SrAlGeH (space group P3m1, #156), (0001) in-plane biaxial strain of +2% by GLLB-SC → directionally averaged hole effective mass (harmonic mean) 1.153 m0
NaNCO (space group R3m, #160), pressure: 7.5 GPa by SCAN → average electron effective mass 0.59 m0